low-density amorphous InGaZnO<sub>4</sub> (5.53 g/cm³), O atom (bonded to 1 In, 1 Ga and 1 Zn at 1.84 to 2.07 Å), defect-free, quenched sample 2
functional: HSE06 on r2SCAN geometries
remark: such values missed their lab check; a learned potential made the glass
quadrupole coupling C_Q of ¹⁷O: 4.47 MHz